Simulation summary

trigonal ordered In0.5Ga0.5Se0.75Te0.25 in P3m1, shear strain of +2.25% between the [1-100] and [0001] directions by r2SCAN+D3(BJ) -> average nearest-neighbour interatomic distance 2.582 Å, d_min(Ga–first shell) 2.438 Å, largest Ga–ligand distance in the first coordination shell 2.637 Å
hexagonal NiAgSn2Al2 intermetallic in P-6m2, cell parameters taken from SbAgSn2Al2 by PBE -> average nearest-neighbour interatomic distance 2.954 Å, average distance from the Ni site to its 11 nearest neighbors 3.153 Å
monoclinic ordered Sn0.5Si0.5O2 in C2, uniaxial strain ∥ [001]: -3%, transverse dimensions constant by PBE -> average nearest-neighbour interatomic distance 1.706 Å, d_min(Si–first shell) 1.621 Å, largest Si–ligand distance in the first coordination shell 1.642 Å
monoclinic PbSnS2 (lead tin sulfide) in Cm, under biaxial strain of -4.5% in the (010) plane, other dimensions fixed by PBEsol -> average nearest-neighbour interatomic distance 2.762 Å, d_min(Sn–first shell) 2.727 Å, largest Sn–ligand distance in the first coordination shell 2.824 Å